DFT results

## tetragonal copper aluminum sulfide (Cu3AlS4) in I-42m
r2SCAN+D3(BJ)-ATM+SOC results
density of states within about 0.2 eV of the Fermi level: 0.687 states/eV per atom

## tetragonal Ag3Sn intermetallic in I4/mmm
SCAN+rVV10 results
density of states within about 0.2 eV of the Fermi level: 0.275 states/eV per atom
mean Fermi velocity: 9.509 10⁵ m/s

## cubic TiNi4Ga intermetallic in F-43m, with the lattice vectors of ZrNi4Ga
BEEF-vdW results
density of states within about 0.2 eV of the Fermi level: 1.037 states/eV per atom

## CdSe in Fm-3m, +1% biaxial strain in the (001) plane
r²SCAN results
density of states within about 0.2 eV of the Fermi level: 0.172 states/eV per atom
mean Fermi velocity: 3.077 10⁵ m/s
energy relative to the unstrained cell: 1.476 meV/atom
mean in-plane stress, positive in tension: 1.225 GPa

## hexagonal B6 Hf2 Si1 in P6/mmm
LDA+SOC results
density of states within about 0.2 eV of the Fermi level: 0.201 states/eV per atom

## tetragonal Ti3WIr2 intermetallic in P4/mmm
vdW-DF-cx results
density of states within about 0.2 eV of the Fermi level: 0.683 states/eV per atom

## tetragonal MnRh2Al3 intermetallic in P4/mmm, -0.75% equibiaxial strain in (001)
HISS results
density of states within about 0.2 eV of the Fermi level: 0.203 states/eV per atom
spin polarisation near the Fermi level: -40.42 %
largest spin moment on one atom: 3.819 μB
energy relative to the unstrained cell: 1.242 meV/atom
mean in-plane stress, positive in tension: -1.851 GPa

## hexagonal C2 Ge1 Sn1 Ti4 in P-6m2
PBEsol results
density of states within about 0.2 eV of the Fermi level: 0.411 states/eV per atom
shear modulus (Hill average): 111.5 GPa
Young's modulus (Hill average): 270.9 GPa
elastic constant C11: 300.6 GPa
elastic constant C12: 82.34 GPa
elastic constant C13: 90.39 GPa

## tetragonal strontium iridium aluminum silicide (Sr2Ir2AlSi) in P4mm, biaxially strained by -4.5% in the (001) plane, cell otherwise fixed
LDA results
density of states within about 0.2 eV of the Fermi level: 0.596 states/eV per atom
energy relative to the unstrained cell: 67.66 meV/atom
mean in-plane stress, positive in tension: -11.38 GPa

## orthorhombic Al2 Ir2 Ni1 Ta3 Zn1 in Amm2
HSE12s results
density of states within about 0.2 eV of the Fermi level: 0.215 states/eV per atom

## tetragonal PtCuAgZn intermetallic in P4mm
r²SCAN results
density of states within about 0.2 eV of the Fermi level: 0.263 states/eV per atom
mean Fermi velocity: 9.577 10⁵ m/s
Drude plasma energy (mean over directions): 7.072 eV
Drude plasma energy (in the basal plane): 6.901 eV
Drude plasma energy (along c): 7.402 eV
resistivity times mean free path, ρλ (mean over directions): 10.39 10⁻¹⁶ Ω m²

## cubic hafnium vanadium nitride (Hf3VN) in Pm-3m, with the lattice vectors of Hf3TiN
WC results
density of states within about 0.2 eV of the Fermi level: 0.817 states/eV per atom
largest spin moment on one atom: 0.000 μB

## LaScGa2 in Fm-3m
PBEsol+SOC results
density of states within about 0.2 eV of the Fermi level: 0.539 states/eV per atom
mean Fermi velocity: 4.345 10⁵ m/s

## trigonal lanthanum indium silicide (LaInSi2) in P-3m1, biaxially strained by -4.5% in the (11-20) plane, cell otherwise fixed
r2SCAN+SOC results
density of states within about 0.2 eV of the Fermi level: 0.271 states/eV per atom
energy relative to the unstrained cell: 53.84 meV/atom
mean in-plane stress, positive in tension: -8.960 GPa

## trigonal titanium zirconium vanadium nitride (TiZrV2N4) in P3m1, with the lattice vectors of TiNbV2N4
r²SCAN results
density of states within about 0.2 eV of the Fermi level: 0.506 states/eV per atom

## tetragonal TiPtAu intermetallic in P4/nmm
HSE12s results
density of states within about 0.2 eV of the Fermi level: 0.283 states/eV per atom

## Nb3Hg in Pm-3n
PBEsol results
density of states within about 0.2 eV of the Fermi level: 1.560 states/eV per atom
shear modulus (Hill average): 42.17 GPa
Young's modulus (Hill average): 117.3 GPa
elastic constant C11: 308.6 GPa
elastic constant C12: 114.8 GPa
elastic constant C44: 22.29 GPa

## TaW5 in Cmmm
PBEsol results
density of states within about 0.2 eV of the Fermi level: 0.369 states/eV per atom
shear modulus (Hill average): 142.3 GPa
Young's modulus (Hill average): 369.4 GPa
Poisson's ratio (Hill average): 0.298
longitudinal speed of sound in a polycrystal: 5.087 km/s
transverse speed of sound in a polycrystal: 2.730 km/s

## Y2InGe in Amm2
HSE06 results
density of states within about 0.2 eV of the Fermi level: 0.548 states/eV per atom
mean Fermi velocity: 4.286 10⁵ m/s

## Hf6PtAl2 in P-62m
OFR2 results
density of states within about 0.2 eV of the Fermi level: 0.798 states/eV per atom

## Zr3Cu4Ga2 in P-62m
HSE06 results
density of states within about 0.2 eV of the Fermi level: 0.340 states/eV per atom
shear modulus (Hill average): 70.10 GPa
Young's modulus (Hill average): 177.7 GPa
elastic constant C11: 206.6 GPa
elastic constant C12: 67.45 GPa
elastic constant C13: 104.5 GPa

## tetragonal Mg6AlGa intermetallic in P4/mmm
LAK results
density of states within about 0.2 eV of the Fermi level: 0.387 states/eV per atom

## Sn2Se in P63/mmc
r²SCAN results
density of states within about 0.2 eV of the Fermi level: 0.420 states/eV per atom

## monoclinic Al2 As1 N2 P2 Sb3 in Cm
vdW-DF-cx results
density of states within about 0.2 eV of the Fermi level: 0.102 states/eV per atom